AgCoCl₃, neutral vacant Cl site (site 1 of 3) in a sheet, simulation box of 20 atoms by r2SCAN meta-GGA (remark: not the ground state) => net spin magnetization integrated over the cell 11 μB, largest single-site spin moment (m_max) 2.552 μB
NbAgIn₂ (space group #123), neutral vacant In site, simulation box of 32 atoms by DFT (PBEsol) => electronic density of states near the Fermi level (within about 0.4 eV) 0.406 states/eV per atom
CaFAt (space group #129), free-standing 2D crystal, 1-layer-thick film by HSE06+D3 => IP 6.32 eV
La₃RhPt₂In₃ (space group #157), neutral In self-interstitial, simulation box of 27 atoms by DFT (PBEsol) (remark: doubtful: a label or description may not fit the structure that was computed) => electronic density of states near the Fermi level (within about 0.4 eV) 0.612 states/eV per atom
In4AlAsSb4 (space group P1), Pb substituting for In (site 4 of 4), 1 in 12 by r2SCAN meta-GGA => theoretical E_LUMO − E_HOMO 0.000 eV
TlZnCl₃ (space group #12), neutral vacant Zn site, 30 atoms per supercell, pure elements as reference by DFT-LDA (remark: doubtful: it includes the strain energy of another functional's geometry) => E_form 4.65 eV
BaGeAs₂O₈ (space group #12), neutral vacant O site (site 3 of 3), simulation box of 36 atoms by HSE06 hybrid DFT => theoretical largest gap near E_F 3.957 eV, theoretical E_LUMO − E_HOMO 3.957 eV
ZrAuIn, (10-10) film, about 12 Å thick (on the ordered crystal's own axes) by rMS-RPBEl => work function φ 3.84 eV
MgHfPtPd(110) surface (space group #216), 4.6 Å slab by HSE06 hybrid DFT (remark: doubtful: it includes the strain energy of another functional's geometry) => surface energy σ 1.42 J m-2
Pd₁₂In₃Sb (space group #123), neutral H interstitial defect, 32 atoms per supercell, pure elements as reference by PET-OMat-S (machine-learned potential) => E_form -0.26 eV
Ca₂Al₃ (space group #43) by PET-MAD-S 1.6 (machine-learned potential) => lowest q = 0 optical phonon frequency ν_opt (minus sign if imaginary) 115.1 cm⁻¹
CaLa₄Y (space group #123) by DFT (PBEsol) => formation enthalpy 0.03 eV per atom
MnGa₂O₄(010) surface (space group #12), 7.5 Å slab by r²SCAN+rVV10 (remark: not the ground state) => electron affinity χ 3.72 eV
CaCuBi, (110)-cut slab, t ≈ 9 Å, outermost Ca atoms replaced with Ba by PBEsol+D3(BJ) => work function φ 2.19 eV
HfVS₂Se₂ (space group #6) by HSE06+D3(BJ) (remark: doubtful: the cells may be in different spin or electronic states, so their differences needn't come from the stated change) => net magnetization 0.19 Bohr magnetons per atom
ScHfZn₂(110) surface (space group #225), 9.3 Å slab by DFT-LDA => electronic density of states near the Fermi level (within about 0.2 eV) 1.026 states/eV per atom
Na₂ZnSnS₄ (space group #121) by PET-MAD-S 1.6 (machine-learned potential) => average volume per atom 24.8 Å3/atom
Ru₃NiAl₄ (space group #47), Co atom occupying a Ni lattice site, x_Co = 16.7% by HSE06 hybrid DFT => electronic density of states near the Fermi level (within about 0.4 eV) 0.292 states/eV per atom
Ag₂UF₈ (space group #139) by HSE06 hybrid DFT => lattice parameter along the a axis 5.943 Å, c 10.80 Å, volumetric mass density 5.274 g/cm³, average nearest-neighbour interatomic distance 2.196 Å, avg. distance from Ag to its 8 NNs 2.594 Å
CuAsSe(100) surface (space group #62), 17.4 Å slab by r²SCAN+SOC => work function φ 4.44 eV
Mg6SeS2Te3 (space group P31m) by DFT (PBEsol) => formation enthalpy -1.04 eV per atom
Ti₄AuIn₃ (space group #123) by PET-OMAD-S (machine-learned potential) => C44 82.43 GPa, Poisson's ratio (Hill) 0.292, longitudinal sound speed in the polycrystalline material 4.508 km/s, polycrystalline shear wave velocity 2.443 km/s, Debye temperature from elastic constants 310.4 K
GaVO₄(110) surface (space group #63), 9.2 Å slab by DFT (PBEsol) => surface energy σ 2.05 J m-2
InGa₄AlP₄Sb₂ (space group #8) by PET-MAD-S 1.6 (machine-learned potential) => formation enthalpy -0.34 eV per atom